Computed values

Task: estimate the G0W0@r²SCAN result for S₆O₁₈ (P1̄).
Answer: minimum vertical band gap from one-shot GW with spin-orbit coupling 9.54 eV and calculated direct QP gap minus fundamental QP gap (G_0W_0, SOC included) 0.03 eV